Ba8As5I in #82 was studied in r²SCAN+rVV10, where its shortest Ba–As distance equals 3.23 Å and its shortest Ba–I distance equals 3.53 Å. C26H18N6PtS4 in #2 was studied in r²SCAN+rVV10, where its shortest C–H distance equals 1.08 Å, its shortest C–N distance equals 1.16 Å, its shortest C–C bond length equals 1.37 Å, its shortest C–S distance equals 1.73 Å and its shortest Pt–S distance equals 2.28 Å. Within r²SCAN, HfZn12 in I4/mmm is found to have a shortest Zn–Zn bond length of 2.52 Å and a shortest Hf–Zn distance of 3.01 Å. Within r²SCAN+rVV10, Ba4SiP4 in #137 is found to have a shortest Si–P distance of 2.31 Å and a shortest Ba–P distance of 3.25 Å.